NbScSr₂O₆ in #148 (at the lattice parameters of Sr₂ScBiO₆) was studied in r2SCAN+D3(BJ)-ATM, where its low-frequency dielectric constant equals 91.